First-principles data

compound  symmetry  method  reciprocal of the direction-averaged inverse hole effective mass [m_e]  median optical excitation energy [eV]
ZnAl₂SnO₆  R3, rhombohedral  DFT (PBEsol)  1.971  9.946